Simulation summary

ωB97X-D3(BJ) predicts that the transition state of the gas-phase reaction Ru(C2H5)Cp(CO)2 + Si(OH)(NH2)3 → Ru(OSi(NH2)3)Cp(CO)2 + C2H6 (singlet path; second reactant: a molecular model of a silanol on nitride; surface modeled: silicon nitride) (remark: another of the model's groups binds in the highest saddle, which may lie too low) has a H-C Mayer bond order (forming bond) of 0.41.
HISS predicts that interstitial H near the interface of HfO2 on GaAs(110) (0.2 Å into the GaAs from interface 2, the lower (110) face of GaAs against HfO2, bonded to 1 O at charge +1, bonded to 2 Hf at charge -1) (remark: one site in one model; shallow levels aren't counted; its depth differs with its charge) has a stable charge with the Fermi level at the VBM of GaAs of 1 e and a stable charge with the Fermi level at the CBM of GaAs of -1 e.
B3LYP-D4/C-PCM gives the third transition state in the aqueous cleavage of the Hf-O bond of Hf(OH)3-OTi(OH)3 (a cluster model of doped or mixed HfO2) by H2O2 (keeping its O-O bond) (3 further explicit waters, etchant at 1 mol/L, a path on which the metal first binds the new group; at this point: 2 H transfers) a Hf-O distance (bond to the leaving group) of 2.206 Å and a magnitude of the imaginary frequency of 802 cm-1.
transition-state theory on RPBE//r²SCAN+rVV10 gives the reaction O-SiF3* + H2O → O-SiF2(OH)* + HF (co-reactant's ligand exchange; following O-H* + SiF4 → O-SiF3* + HF; the grafted Si is bonded to one O of the surface) on α-cristobalite SiO2(101) with 4.9 single silanols per nm² (1.63 nm² cell) (remark: r2SCAN+rVV10 missed its lab check on barriers; a higher saddle may lie on the way) a log10 of the rate constant of crossing the barrier in s⁻¹ (from the adsorbed state, 300 °C) of 2.1 and a log10 of the rate constant of crossing the barrier in s⁻¹ (from the adsorbed state, 400 °C) of 3.4.
DD-PBE0 + transition-state theory with r²SCAN prefactors gives a doubly H-occupied O vacancy in a-InGaZnO4 (quench rate 270×10¹² K/s) (mean value over the sites) (remark: a learned potential made the glass; not checked against measurements; in r2SCAN it would probably ionise first at some sites; a larger cell would probably lower r2SCAN's barrier at some sites) a log10 of the lowest-barrier hop's rate per second (charge 0, from two H on metals to H2, at 100 °C) of -8.6, a log10 of the lowest-barrier hop's rate per second (charge 0, from two H on metals to H2, at 250 °C) of -2.2 and a log10 of the lowest-barrier hop's rate per second (charge 0, from two H on metals to H2, at 400 °C) of 1.3.
r²SCAN+rVV10 predicts that the etch step Cl2(g) → Cl (held as an anion, near the surface but with no covalent bond to it) + Cl (on 1 Se) (Cl2 breaking its Cl-Cl bond) on monolayer WSe2 (1.51 nm² surface cell) has a Cl-Cl distance at the transition state (a bond that the reaction breaks) of 3.29 Å.
r²SCAN predicts that diffusion of the pair of substitutional Si and a vacancy on Al sites in bulk CsCl-type IrAl (remark: not checked against measurements) has a migration barrier of 2.63 eV.
r²SCAN gives the Mg_{In}-Sn_{In} associate in cubic In2O3 (minimum-energy configuration at every charge state) (remark: not checked against measurements) a lowest principal value of the elastic dipole (positive if it expands the crystal) (charge 0) of -8.2 eV, a middle principal value of the elastic dipole (positive if it expands the crystal) (charge 0) of -7.4 eV and a highest principal value of the elastic dipole (positive if it expands the crystal) (charge 0) of -5.7 eV.